First-principles data

TiSi2 (space group Fddd), P at a vacancy trap on the Ti sublattice, P next to 7 Si and 4 Ti, one Si atom moved from its own site to a site of Ti, including the vacancy's formation, P taken from P2 gas, removed Ti referred to the pure element by RPBE on rescaled r²SCAN geometries (remark: not checked against measurements) → dissolution energy neglecting zero-point vibrations 3.23 eV, ZPE-corrected solution energy (ZPE from r2SCAN) 3.26 eV
TiN (space group Fm-3m), O at a vacancy trap on the N sublattice, O next to 6 Ti, including the vacancy's formation, O taken from O2 gas, removed N referred to the pure element by r²SCAN+rVV10 on rescaled r²SCAN geometries (remark: not checked against measurements) → dissolution energy neglecting zero-point vibrations -1.57 eV, ZPE-corrected solution energy (ZPE from r2SCAN) -1.55 eV
compacted SiO2 glass, one H2 molecule, at one cell's lowest site, centred 2.64 Å from the nearest atom of the undisturbed glass, closest contact H to O 2.47 Å by PBE0-D3(BJ) on r²SCAN+rVV10 geometries (remark: not checked against measurements; the glass is a bond-switching model) → solution energy E_sol (gas-phase reference, negative = bound) -0.06 eV
MoN (space group Pnma), Ni on Mo's site by r²SCAN (remark: not checked against measurements; the perfect host can distort, which makes this less sure) → defect formation energy of dissolved Ni, chemical potentials fixed by bulk Ni and bulk Mo 1.71 eV
TaC (space group Fm-3m), Au incorporated on the Ta sublattice (AuTa), rich limits set by the pure elements or spontaneous vacancies, ignoring other compounds by RPBE on r²SCAN geometries (remark: not checked against measurements) → E_sol(Au), Ta-rich, μ_Au = E_bulk(Au) 5.77 eV, E_sol(Au), C-rich, μ_Au = E_bulk(Au) 5.35 eV
Ti2N (space group P42/mnm), Ni incorporated on the N sublattice (NiN), rich limits set by the pure elements or spontaneous vacancies, ignoring other compounds by optB86b-vdW on r²SCAN geometries (remark: not checked against measurements) → E_sol(Ni), Ti-rich, μ_Ni = E_bulk(Ni) 1.91 eV, E_sol(Ni), N-rich, μ_Ni = E_bulk(Ni) 6.26 eV
hydrogenated amorphous carbon (a-C:H) with 36% H (modelled as C96H54), one HF molecule, at one cell's lowest site, centred 2.1 Å from the nearest atom of the undisturbed glass, closest contact H to C 1.95 Å by rev-vdW-DF2 on r²SCAN+rVV10 geometries (remark: not checked against measurements; the glass is a bond-switching model) → solution energy E_sol (gas-phase reference, negative = bound) -0.39 eV
WN (space group Pm-3m), Zn incorporated on the W sublattice (ZnW) by optB86b-vdW on r²SCAN geometries (remark: not checked against measurements) → defect formation energy of dissolved Zn, chemical potentials fixed by bulk Zn and bulk W 2.77 eV
B/P co-doped amorphous silica (3 B and 2 P per 14 Si, Si28B6P4O75 supercell), one N2 molecule, at one cell's lowest site, centred 3.13 Å from the nearest atom of the undisturbed glass, closest contact N to O 2.96 Å by PBE0-D3(BJ) on r²SCAN+rVV10 geometries (remark: not checked against measurements; the glass is a bond-switching model) → solution energy E_sol (gas-phase reference, negative = bound) -0.27 eV
hydrogenated amorphous SiCN with 39 atomic percent hydrogen (simulated as Si36N22C28H54), one N2 molecule, at one cell's lowest site, centred 3 Å from the nearest atom of the undisturbed glass, closest contact N to H 2.77 Å by r²SCAN on r²SCAN+rVV10 geometries (remark: not checked against measurements; the glass is a bond-switching model) → solution energy E_sol (gas-phase reference, negative = bound) -0.09 eV
Ru (space group P63/mmc), interstitial Cl, most stable site, Cl taken from HCl with release of H2 by PBEsol on rescaled r²SCAN geometries (remark: not checked against measurements; the small cell strains the interstitial, raising its energy) → dissolution energy neglecting zero-point vibrations 7.56 eV, ZPE-corrected solution energy (ZPE from r2SCAN) 7.59 eV
interstitial In in amorphous Al3O3N, charge +3, Fermi level at mid-gap, mean over cells' lowest sites by r²SCAN+rVV10 on r²SCAN geometries (remark: not checked against measurements; a learned potential made the glass) → solution energy with respect to elemental bulk In 1.98 eV, insertion energy relative to an isolated In atom -0.67 eV
Ti2AlC (space group P63/mmc), O at a vacancy trap on the Ti sublattice, O next to 3 Ti, one Al atom moved from its own site to a site of Ti, including the vacancy's formation, O taken from H2O with release of H2, removed Ti referred to the pure element by PBEsol on rescaled r²SCAN geometries (remark: not checked against measurements) → dissolution energy neglecting zero-point vibrations 2.63 eV, ZPE-corrected solution energy (ZPE from r2SCAN) 2.41 eV
PSG with a 1:8 P:Si atomic ratio (modeled as Si32P4O74), one NH3 molecule, at one cell's lowest site, centred 2.25 Å from the nearest atom of the undisturbed glass, closest contact N to Si 1.98 Å by rev-vdW-DF2 on r²SCAN+rVV10 geometries (remark: not checked against measurements; the glass is a bond-switching model) → solution energy E_sol (gas-phase reference, negative = bound) -0.82 eV
porous organosilicate glass (SiCOH) with two methyl groups to three Si (modelled as Si27C18O45H54), one CH4 molecule, at one cell's lowest site, centred 2.9 Å from the nearest atom of the undisturbed glass, closest contacts H to H 2.53 Å and H to H 2.56 Å by r²SCAN on r²SCAN+rVV10 geometries (remark: not checked against measurements; the glass is a bond-switching model) → solution energy E_sol (gas-phase reference, negative = bound) -0.09 eV
Ti5Si3 (space group P63/mcm), Mo on Si's site, rich limits set by the pure elements or spontaneous vacancies, ignoring other compounds by RPBE on r²SCAN geometries (remark: not checked against measurements) → E_sol(Mo), Ti-rich, μ_Mo = E_bulk(Mo) 0.96 eV, E_sol(Mo), Si-rich, μ_Mo = E_bulk(Mo) 2.96 eV
TaSi2 (space group P6222), Na incorporated on the Si sublattice (NaSi) by PBEsol on r²SCAN geometries (remark: not checked against measurements) → defect formation energy of dissolved Na, chemical potentials fixed by bulk Na and bulk Si 3.39 eV
interstitial Rh in amorphous TaB2, relaxed from the largest voids, mean over sites by r²SCAN (remark: not checked against measurements; a learned potential made the glass) → solution energy with respect to elemental bulk Rh -0.06 eV
TiB2 (space group P6/mmm), Si incorporated on the B sublattice (SiB) by r²SCAN (remark: not checked against measurements; may not be converged with the cell's size) → defect formation energy of dissolved Si, chemical potentials fixed by bulk Si and bulk B 3.18 eV
NiAl (space group Pm-3m), Ta incorporated on the Ni sublattice (TaNi) by RPBE on r²SCAN geometries (remark: not checked against measurements) → defect formation energy of dissolved Ta, chemical potentials fixed by bulk Ta and bulk Ni 2.71 eV
IrO2 (space group P42/mnm), interstitial W (W_i) by optB86b-vdW on r²SCAN geometries (remark: not checked against measurements; it pushes an atom of Ir off its site) → W defect formation energy (reference: elemental bulk W) 2.54 eV
an extra Al atom in amorphous Ta50N32O18, relaxed from the largest voids, mean over sites by r²SCAN (remark: not checked against measurements; a learned potential made the glass; the glass settled further at some sites) → solution energy with respect to elemental bulk Al -0.21 eV
WSi2 (space group I4/mmm), interstitial B (B_i), most stable site, B next to 4 Si and 4 W, B taken from α-rhombohedral B by r²SCAN (remark: not checked against measurements) → dissolution energy neglecting zero-point vibrations 2.76 eV
IrAl (space group Pm-3m), interstitial N (N_i), most stable site, N taken from NH3 with release of H2 by RPBE on rescaled r²SCAN geometries (remark: not checked against measurements; the real crystal is probably full of vacancies, unlike this ideal one) → dissolution energy neglecting zero-point vibrations 4.16 eV, ZPE-corrected solution energy (ZPE from r2SCAN) 3.77 eV
Ni3Al (space group Pm-3m), F trapped at a vacancy of Ni, F next to 1 Al and 2 Ni, including the vacancy's formation, F taken from F2 gas, removed Ni referred to the pure element by r²SCAN+rVV10 on rescaled r²SCAN geometries (remark: not checked against measurements; run without spin, though r2SCAN would give the crystal moments) → dissolution energy neglecting zero-point vibrations 0.00 eV, ZPE-corrected solution energy (ZPE from r2SCAN) 0.01 eV
Al3Sc (space group Pm-3m), Ni incorporated on the Sc sublattice (NiSc), rich limits set by the pure elements or spontaneous vacancies, ignoring other compounds by r²SCAN (remark: not checked against measurements) → E_sol(Ni), Al-rich, μ_Ni = E_bulk(Ni) 0.13 eV, E_sol(Ni), Sc-rich, μ_Ni = E_bulk(Ni) 2.10 eV
RuAl (space group Pm-3m), interstitial Cl (Cl_i), most stable site, Cl next to 2 Al and 4 Ru, Cl taken from HCl with release of H2 by RPBE on rescaled r²SCAN geometries (remark: not checked against measurements) → dissolution energy neglecting zero-point vibrations 5.85 eV, ZPE-corrected solution energy (ZPE from r2SCAN) 5.88 eV
Si42C10O64 model of amorphous silicon oxycarbide containing 9 at.% carbon and no hydrogen, one Cl2 molecule, at one cell's lowest site, centred 3.33 Å from the nearest atom of the undisturbed glass, closest contact Cl to O 2.76 Å by r²SCAN on r²SCAN+rVV10 geometries (remark: not checked against measurements; the glass is a bond-switching model; for the intact gas, which may also react with the glass) → solution energy E_sol (gas-phase reference, negative = bound) -0.24 eV
an extra K atom in amorphous La2Si2O7, charge +1, Fermi level at mid-gap, mean over cells' lowest sites by DD-PBE0 on r²SCAN geometries (remark: not checked against measurements; a learned potential made the glass) → insertion energy relative to an isolated K atom -2.45 eV
Ni2Al3 (space group P-3m1), H at a vacancy trap on the Al sublattice, the lowest of the inequivalent Al sites, H next to 1 Ni, including the vacancy's formation, H taken from H2 gas, removed Al referred to the pure element by RPBE on rescaled r²SCAN geometries (remark: not checked against measurements) → dissolution energy neglecting zero-point vibrations 2.60 eV, ZPE-corrected solution energy (ZPE from r2SCAN) 2.62 eV
NiSi (space group Pnma), P at a vacancy trap on the Ni sublattice, P next to 5 Ni and 3 Si, one Si atom moved from its own site to a site of Ni, including the vacancy's formation, P taken from PH3 with release of H2, removed Ni referred to the pure element by RPBE on rescaled r²SCAN geometries (remark: not checked against measurements) → dissolution energy neglecting zero-point vibrations 2.87 eV, ZPE-corrected solution energy (ZPE from r2SCAN) 2.70 eV
Mo (space group Im-3m), vacancy-trapped bromine, Br next to 14 Mo, including the vacancy's formation, Br taken from Br2 gas by RPBE on rescaled r²SCAN geometries (remark: not checked against measurements) → dissolution energy neglecting zero-point vibrations 3.51 eV, ZPE-corrected solution energy (ZPE from r2SCAN) 3.51 eV